ordered Hf₀.₆Zr₀.₄S₁.₈Se₀.₂ [P3m1] was studied in HSE06+D3(BJ), where its calculated widest gap near the Fermi level equals 1.154 eV and its calculated gap between filled and empty levels equals 1.154 eV.

Within HSE06, a neutral Al vacancy (site 2 of 3) in InGaAl2P4 [P-4m2] (32-atom cell) is found to have a calculated widest gap near the Fermi level of 0.782 eV and a calculated gap between filled and empty levels of 0.000 eV.

The (110) surface of zinc-blende AlAs [F-43m] (8.0 Å film) was studied in SevenNet-0 (machine-learned potential), where its surface energy equals 0.58 J/m2.

Within PBEsol, ordered MgSn₀.₂₅Ge₀.₇₅N₂ [P1] is found to have a hole mass (harmonic mean over directions) of 0.569 m_e and an energy of mixing from MgGeN2 and MgSnN2 in the Pna21 structure of 9.921 meV/atom.

A sheet of InTe [R-3m] (2 layers) was studied in HSEsol, where its mean electron effective mass equals 0.13 m_e.

The point defect La_Mo in hexagonal MoTe₂ (1 in every 8 substituted) was studied in r2SCAN, where its net spin moment of the cell equals 2.993 μB and its largest spin moment on one atom equals 0.644 μB.

the (100) AuCu₃ surface [I4/mmm] (film thickness 3.7 Å) was studied in r2SCAN, where its mean distance to the nearest neighbour equals 2.527 Å, its distance between the film's outermost nuclei equals 2.051 Å and its shortest distance between two atoms equals 2.499 Å.

A vanadium-on-Ge substitution in Ag₂In₂GeSe₆ [Cc] (1 in every 4 substituted) was studied in r2SCAN, where its lattice constant a equals 12.91 Å, its lattice constant b equals 7.543 Å, its lattice constant c equals 12.85 Å, its mean distance from the doped site to its 4 nearest neighbours equals 2.331 Å and its change in volume per atom equals -0.334 %.

Li2NiO6I [R3] was studied in HSE06 (remark: doubtful: the run may have ended in a false, metastable or unconverged electronic or spin state), where its density of states within about 0.4 eV of the Fermi level equals 0.198 states/eV per atom and its spin polarisation near the Fermi level equals 99.72 %.

Within r2SCAN, the (001) Pd₈CuGe₂ surface [Immm] (film thickness 17.2 Å) is found to have a work function of 4.90 eV.

Within PBEsol, Ta₂Ir₆B [Fm-3m] is found to have a density of states within about 0.4 eV of the Fermi level of 0.527 states/eV per atom.

Within HSE06, a (100)-oriented slab of YbRu₂Si₂ (ca. 8 Å thick, outermost ruthenium exchanged for iron) (remark: doubtful) is found to have a density of states within about 0.2 eV of the Fermi level of 0.241 states/eV per atom.

Within PET-MAD-S 1.6 (machine-learned potential), In₃BiSe [P2₁/m] is found to have a shear modulus (Hill average) of 11.48 GPa, a Young's modulus (Hill average) of 29.73 GPa, a Poisson's ratio (Hill average) of 0.295, a longitudinal speed of sound in a polycrystal of 2.421 km/s, a transverse speed of sound in a polycrystal of 1.305 km/s and an elastic Debye temperature of 137.8 K.

Within r2SCAN, Pd₄Bi₃ [I4/mmm] is found to have an elastic constant C33 of 152.2 GPa, an elastic constant C44 of 19.34 GPa, a Poisson's ratio (Hill average) of 0.404, a longitudinal speed of sound in a polycrystal of 3.340 km/s, a transverse speed of sound in a polycrystal of 1.339 km/s and an elastic Debye temperature of 166.0 K.

Within WC, the point defect Zn_Mg in ordered Mg₀.₅Cd₀.₅Te [Pmc2₁] (1 in every 8 substituted) is found to have a calculated widest gap near the Fermi level of 1.450 eV and a calculated gap between filled and empty levels of 1.450 eV.

Within HSE06, the point defect V_Cl⁰ (site 2 of 2) in Cs₂NiCl₅ [I4mm] (32-atom supercell) is found to have a calculated gap between filled and empty levels of 1.571 eV, a net spin moment of the cell of 5 μB and a largest spin moment on one atom of 1.679 μB.